DFT results

pristine Pd(111), C atom (in C2H6Al; bonded to 3 H and Al) of the adsorbed product of the step AlMe3 → AlMe2* + Me*, coverage 0.95 per nm²
functional: RPBE ΔSCF on r2SCAN+rVV10 geometries
remark: not checked against measurements; the product may have lower forms
ΔBE(C 1s) vs. C bonded to 3 H and Al in AlMe3(g) (adsorbate-free surface work function added): -0.99 eV

pristine Mo(110), C atom (bonded to 3 H and Si; one of 4 alike) of intact adsorbed SiMe3(NHSiMe3), coverage 0.89 per nm²
functional: RPBE ΔSCF on r2SCAN+rVV10 geometries
remark: not checked against measurements; the hole is probably overscreened in this small cell; a charge-transfer final state, so the main line may lie higher
core-level C 1s binding-energy shift (relative to C bonded to 3 H and Si in gaseous SiMe3(NHSiMe3), a mean over 4 such atoms, after adding the adsorbate-free surface's work function): -0.02 eV